Task: estimate the r2SCAN result for Ca3RhP2 (space group Pnma).
Answer: avg. Bader charge (Ca) 1.37 e, avg. Bader charge (Rh) -0.89 e and avg. Bader charge (P) -1.61 e

Q: What does r2SCAN give for B2 Cr1 Hf1 (space group Amm2)?
A: The avg. Bader charge (Hf) is 1.54 e, the avg. Bader charge (Cr) is 0.52 e and the avg. Bader charge (B) is -1.03 e.